[binary-encounter-Bethe (BEB) theory on Hartree-Fock orbitals with an ωB97M-V threshold] gaseous InH2Et, name: ethyldihydridoindium (remark: this method missed its lab check): σ_max (total electron-impact ionization) = 10.6 Å²
[binary-encounter-Bethe (BEB) theory on G0W0 levels//ωB97X-D3(BJ)] gaseous Al(OiPr)2, name: diisopropoxoaluminium (remark: this method missed its lab check): σ_max (total electron-impact ionization) = 24.1 Å²
[binary-encounter-Bethe (BEB) theory on G0W0 levels//ωB97X-D3(BJ)] gaseous ZrClBr2, name: dibromochlorozirconium (remark: not checked against measurements): σ_max (total electron-impact ionization) = 16.5 Å², electron energy at which the ionization cross section peaks = 63 eV
[binary-encounter-Bethe (BEB) theory on G0W0 levels//ωB97X-D3(BJ)] gaseous Co(CO)(NO)(PF3), name: carbonyl(nitrosyl)(trifluorophosphine)cobalt (remark: not checked against measurements; spin-contaminated): σ_max (total electron-impact ionization) = 16.1 Å², electron energy at which the ionization cross section peaks = 106 eV
[binary-encounter-Bethe (BEB) theory on G0W0 levels//ωB97X-D3(BJ)] gaseous SiBrI3, name: bromotriiodosilane (remark: this method missed its lab check): σ_max (total electron-impact ionization) = 23.7 Å²
[binary-encounter-Bethe (BEB) theory on G0W0 levels//ωB97X-D3(BJ)] gaseous Ir(hfac)(C2H4)2, name: bis(ethylene)(hexafluoroacetylacetonato)iridium (remark: not checked against measurements): σ_max (total electron-impact ionization) = 36.6 Å², electron energy at which the ionization cross section peaks = 88 eV
[binary-encounter-Bethe (BEB) theory on Hartree-Fock orbitals with an ωB97M-V threshold] gaseous GeClI3, name: chlorotriiodogermane (remark: this method missed its lab check): σ_max (total electron-impact ionization) = 20.7 Å²
[binary-encounter-Bethe (BEB) theory on G0W0 levels//ωB97X-D3(BJ)] gaseous Mo(OAc)2, name: bis(acetato)molybdenum (remark: not checked against measurements): σ_max (total electron-impact ionization) = 21.5 Å², electron energy at which the ionization cross section peaks = 84 eV
[binary-encounter-Bethe (BEB) theory on G0W0 levels//ωB97X-D3(BJ)] gaseous HfCpCl3, name: trichloro(cyclopentadienyl)hafnium (remark: not checked against measurements): σ_max (total electron-impact ionization) = 25.7 Å², electron energy at which the ionization cross section peaks = 70 eV
[binary-encounter-Bethe (BEB) theory on G0W0 levels//ωB97X-D3(BJ)] gaseous ReOCl2, name: dichlorooxorhenium (remark: not checked against measurements): σ_max (total electron-impact ionization) = 13.2 Å², electron energy at which the ionization cross section peaks = 74 eV
[binary-encounter-Bethe (BEB) theory on G0W0 levels//ωB97X-D3(BJ)] gaseous HfHCl2, name: dichlorohydridohafnium (remark: not checked against measurements): σ_max (total electron-impact ionization) = 12.0 Å², electron energy at which the ionization cross section peaks = 65 eV
[binary-encounter-Bethe (BEB) theory on G0W0 levels//ωB97X-D3(BJ)] gaseous HfFCl2, name: dichlorofluorohafnium (remark: not checked against measurements): σ_max (total electron-impact ionization) = 12.0 Å², electron energy at which the ionization cross section peaks = 73 eV
[binary-encounter-Bethe (BEB) theory on G0W0 levels//ωB97X-D3(BJ)] gaseous GaBr3(C2H4), name: tribromo(ethylene)gallium (remark: this method missed its lab check): σ_max (total electron-impact ionization) = 20.8 Å²
[binary-encounter-Bethe (BEB) theory on G0W0 levels//ωB97X-D3(BJ)] gaseous AlCl2(OSiMe3), name: dichloro(trimethylsiloxo)aluminium (remark: this method missed its lab check): σ_max (total electron-impact ionization) = 23.2 Å²
[binary-encounter-Bethe (BEB) theory on Hartree-Fock orbitals with an ωB97M-V threshold] gaseous SiF2ClBr, name: bromochlorodifluorosilane (remark: this method missed its lab check): σ_max (total electron-impact ionization) = 10.1 Å²
[binary-encounter-Bethe (BEB) theory on G0W0 levels//ωB97X-D3(BJ)] gaseous CdMe2, name: dimethylcadmium (remark: this method missed its lab check): σ_max (total electron-impact ionization) = 11.6 Å²
[binary-encounter-Bethe (BEB) theory on G0W0 levels//ωB97X-D3(BJ)] gaseous TaCl3Br, name: bromotrichlorotantalum (remark: not checked against measurements): σ_max (total electron-impact ionization) = 19.0 Å², electron energy at which the ionization cross section peaks = 66 eV
[binary-encounter-Bethe (BEB) theory on G0W0 levels//ωB97X-D3(BJ)] gaseous SiF(OMe), name: fluoro(methoxo)silicon (remark: this method missed its lab check): σ_max (total electron-impact ionization) = 8.65 Å²
[binary-encounter-Bethe (BEB) theory on Hartree-Fock orbitals with an ωB97M-V threshold] gaseous GaCl2(NMe3), name: dichloro(trimethylamine)gallium (remark: this method missed its lab check): σ_max (total electron-impact ionization) = 19.0 Å²
[binary-encounter-Bethe (BEB) theory on G0W0 levels//ωB97X-D3(BJ)] gaseous MoCl(OEt), name: chloro(ethoxo)molybdenum (remark: not checked against measurements): σ_max (total electron-impact ionization) = 17.1 Å², electron energy at which the ionization cross section peaks = 72 eV
[binary-encounter-Bethe (BEB) theory on Hartree-Fock orbitals with an ωB97M-V threshold] gaseous In(OEt)3, name: triethoxoindium (remark: this method missed its lab check): σ_max (total electron-impact ionization) = 24.9 Å²
[binary-encounter-Bethe (BEB) theory on Hartree-Fock orbitals with an ωB97M-V threshold] gaseous GaCl3(CO), name: carbonyltrichlorogallium (remark: this method missed its lab check): σ_max (total electron-impact ionization) = 13.7 Å²
[binary-encounter-Bethe (BEB) theory on Hartree-Fock orbitals with an ωB97M-V threshold] gaseous BMe2(NMe3), name: dimethyl(trimethylamine)boron (remark: this method missed its lab check): σ_max (total electron-impact ionization) = 19.4 Å²
[binary-encounter-Bethe (BEB) theory on G0W0 levels//ωB97X-D3(BJ)] gaseous CFI, name: fluoroiodomethylene (remark: this method missed its lab check): σ_max (total electron-impact ionization) = 8.03 Å²